Calculated properties

ωB97X-D3(BJ) gives the gas-phase reaction Si(OCH3)3(CH2CH2CH3) + C6H5OH → Si(OCH3)2(OC6H5)(CH2CH2CH3) + CH3OH (second reactant: a molecular model of a phenolic hydroxyl; surface modeled: an oxidised carbon mask, or a resist) an entropy change of the reaction at 298 K and 1 bar of -24.0 J/(mol K) and a reaction zero-point energy change ΔE_ZPE of -0.8 kJ mol⁻¹.
ωB97X-D3(BJ) predicts that the gas-phase oxidative-addition pathway from RuCl4 + H2 to RuH2Cl4 (remark: a ground state's spin is unsure; a structure keeps a stray imaginary mode; spin-contaminated; a species has a lower, rearranged form; the bond is only partly broken in the product) has an entropy change of the reaction at 298 K and 1 bar of -108.4 J/(mol K) and a reaction zero-point energy change ΔE_ZPE of 13.2 kJ mol⁻¹.
ωB97X-D3(BJ) gives the gas-phase reaction Si(CH3)3(OCH3) + Si(CH3)(OSiH3)3 → Si(CH3)4 + Si(OCH3)(OSiH3)3 (second reactant: a molecular model of a methyl; surface modeled: a low-k organosilicate) an entropy change of the reaction at 298 K and 1 bar of -3.1 J/(mol K) and a reaction zero-point energy change ΔE_ZPE of -0.5 kJ mol⁻¹.
ωB97X-D3(BJ) gives the gas-phase reaction Zr(N(CH3)2)4 + cyclo[OSiH2OSiH2] → Zr(OSiH2OSiH2N(CH3)2)(N(CH3)2)3 (second reactant: a molecular model of a siloxane ring of two Si; surface modeled: silica) (remark: the new group bends back onto the metal, which a surface may not allow) an entropy change of the reaction at 298 K and 1 bar of -189.3 J/(mol K) and a reaction zero-point energy change ΔE_ZPE of 11.3 kJ mol⁻¹.
ωB97X-D3(BJ) gives the gas-phase oxidative addition MoCp2 + H2O → MoHCp2(OH) an entropy change of the reaction at 298 K and 1 bar of -178.1 J/(mol K) and a reaction zero-point energy change ΔE_ZPE of 12.3 kJ mol⁻¹.
ωB97X-D3(BJ) predicts that the gas-phase reaction Si(CH3)3(N(CH3)2) + C6H5OH → Si(CH3)3(OC6H5) + HN(CH3)2 (second reactant: a molecular model of a phenolic hydroxyl; surface modeled: an oxidised carbon mask, or a resist) has an entropy change of the reaction at 298 K and 1 bar of -11.0 J/(mol K) and a reaction zero-point energy change ΔE_ZPE of 1.9 kJ mol⁻¹.
ωB97X-D3(BJ) predicts that the bimolecular gas-phase exchange InCl3 + Al(C2H5)3 → In(C2H5)Cl2 + Al(C2H5)2Cl has an entropy change of the reaction at 298 K and 1 bar of 16.7 J/(mol K) and a reaction zero-point energy change ΔE_ZPE of 3.5 kJ mol⁻¹.
ωB97X-D3(BJ) gives the gas-phase ligand exchange Mo((CH3)3CN)2(N(CH3)2)2 + Si2H6 → MoH((CH3)3CN)2(N(CH3)2) + CH3N(CH3)SiH2SiH3 an entropy change of the reaction at 298 K and 1 bar of 22.4 J/(mol K) and a reaction zero-point energy change ΔE_ZPE of 3.6 kJ mol⁻¹.
ωB97X-D3(BJ) gives the gas-phase ligand exchange WCl5 + AlH3 → WHCl4 + AlH2Cl an entropy change of the reaction at 298 K and 1 bar of 34.9 J/(mol K) and a reaction zero-point energy change ΔE_ZPE of 7.4 kJ mol⁻¹.
ωB97X-D3(BJ) predicts that the gas-phase insertion ScBr3 + SiCl2 → Sc(SiBrCl2)Br2 (remark: the bond is only partly broken in the product) has an entropy change of the reaction at 298 K and 1 bar of -163.2 J/(mol K) and a reaction zero-point energy change ΔE_ZPE of 4.8 kJ mol⁻¹.
ωB97X-D3(BJ) predicts that the gas-phase addition VOCl3 + H2 → VH(OH)Cl3 has an entropy change of the reaction at 298 K and 1 bar of -102.3 J/(mol K) and a reaction zero-point energy change ΔE_ZPE of 19.3 kJ mol⁻¹.
ωB97X-D3(BJ) gives the gas-phase reaction MoOF4 + Si(NH2)(OSiH3)3 → Mo(OSi(OSiH3)3)(NH2)F4 (second reactant: a molecular model of an amino group on oxide; surface modeled: silicon oxynitride) an entropy change of the reaction at 298 K and 1 bar of -202.4 J/(mol K) and a reaction zero-point energy change ΔE_ZPE of 8.6 kJ mol⁻¹.
ωB97X-D3(BJ) gives SiH2Cl2 + SiCl3 → SiH2Cl + SiCl4 (abstraction, gas phase) an entropy change of the reaction at 298 K and 1 bar of -13.1 J/(mol K) and a reaction zero-point energy change ΔE_ZPE of -4.4 kJ mol⁻¹.
ωB97X-D3(BJ) gives the gas-phase reaction HfI4 + Si(OCH3)(OSiH3)3 → Hf(CH3O)I3 + SiI(OSiH3)3 (second reactant: a molecular model of a methoxy group; surface modeled: silica) an entropy change of the reaction at 298 K and 1 bar of 11.6 J/(mol K) and a reaction zero-point energy change ΔE_ZPE of -1.9 kJ mol⁻¹.
ωB97X-D3(BJ) predicts that the gas-phase protolysis Al(CH3)3 + HCl → Al(CH3)2Cl + CH4 has an entropy change of the reaction at 298 K and 1 bar of -4.2 J/(mol K) and a reaction zero-point energy change ΔE_ZPE of 12.0 kJ mol⁻¹.
ωB97X-D3(BJ) gives the bimolecular gas-phase exchange Ga(CH3)3 + Al(C2H5)3 → Ga(C2H5)(CH3)2 + Al(C2H5)2(CH3) an entropy change of the reaction at 298 K and 1 bar of 22.7 J/(mol K) and a reaction zero-point energy change ΔE_ZPE of -0.2 kJ mol⁻¹.
ωB97X-D3(BJ) gives the gas-phase ligand exchange MoCl4 + AlI3 → MoCl3I + AlClI2 an entropy change of the reaction at 298 K and 1 bar of 19.3 J/(mol K) and a reaction zero-point energy change ΔE_ZPE of 0.3 kJ mol⁻¹.
ωB97X-D3(BJ) predicts that the gas-phase ligand exchange Mo(CH2CHCH2)Cp(CO)2 + Si2H6 → MoHCp(CO)2 + CH2CHCH2SiH2SiH3 has an entropy change of the reaction at 298 K and 1 bar of 50.5 J/(mol K) and a reaction zero-point energy change ΔE_ZPE of -4.5 kJ mol⁻¹.
ωB97X-D3(BJ) predicts that the addition reaction MoOF4 + H2O → Mo(OH)2F4 in the gas phase has an entropy change of the reaction at 298 K and 1 bar of -144.1 J/(mol K) and a reaction zero-point energy change ΔE_ZPE of 7.1 kJ mol⁻¹.
ωB97X-D3(BJ) predicts that the gas-phase protolysis InF3 + CH3OH → In(CH3O)F2 + HF has an entropy change of the reaction at 298 K and 1 bar of 0.5 J/(mol K) and a reaction zero-point energy change ΔE_ZPE of -6.3 kJ mol⁻¹.
ωB97X-D3(BJ) gives the gas-phase reaction Hf(CH3O)(MeCp)2(CH3) + C6H5OH → Hf(OC6H5)(MeCp)2(CH3) + CH3OH (second reactant: a molecular model of a phenolic hydroxyl; surface modeled: an oxidised carbon mask, or a resist) an entropy change of the reaction at 298 K and 1 bar of -24.1 J/(mol K) and a reaction zero-point energy change ΔE_ZPE of -0.6 kJ mol⁻¹.
ωB97X-D3(BJ) predicts that the gas-phase oxidative addition MoCp2 + Si2H6 → Mo(SiH3)2Cp2 has an entropy change of the reaction at 298 K and 1 bar of -198.3 J/(mol K) and a reaction zero-point energy change ΔE_ZPE of 20.1 kJ mol⁻¹.
ωB97X-D3(BJ) gives the bimolecular gas-phase exchange TaF5 + AlI3 → TaF4I + AlFI2 an entropy change of the reaction at 298 K and 1 bar of 20.1 J/(mol K) and a reaction zero-point energy change ΔE_ZPE of 0.0 kJ mol⁻¹.
ωB97X-D3(BJ) predicts that the gas-phase reaction MoOF4 + SiH(OSiH3)3 → MoH(O)F3 + SiF(OSiH3)3 (second reactant: a molecular model of a hydride; surface modeled: silica) has an entropy change of the reaction at 298 K and 1 bar of 16.7 J/(mol K) and a reaction zero-point energy change ΔE_ZPE of -1.1 kJ mol⁻¹.